formula	symmetry	case	method	remark	result
Ga4BAs4Sb	R3m	-	TM	doubtful: it includes the strain energy of another functional's geometry	formation energy per atom -0.02 eV per atom
cubic red copper oxide	#225	-	SevenNet-0 (machine-learned potential)	doubtful: the cell is unstable against strain in DFT	C11 190.7 GPa; C12 105.5 GPa; C44 -1.08 GPa
monoclinic Zn2SnAs3	#8	Cm order	DFT-PBEsol	-	formation energy per atom -0.07 eV per atom
rhombohedral Mn2Ni3	#166	-2.4% biaxial strain in the (10-10) plane	SOGGA11	-	spin polarization near the Fermi level -21.73 %
monoclinic ordered SnSe0.75Te0.25	#6	-	GW (G0W0 from r2SCAN)	-	theoretical direct gap E_g,dir 1.075 eV
monoclinic H4NiO2F2	#12	-	HSE12s	-	theoretical VBM–CBM gap 7.29 eV
tetragonal Sr2RhCdN	#123	-	HSEsol	-	theoretical VBM–CBM gap 0.00 eV
tetragonal K5Co2S4Br	#107	-	PET-OMat-S (machine-learned potential)	-	minimum optical phonon frequency ω_min at the Γ point (imaginary modes negative) 69.06 1/cm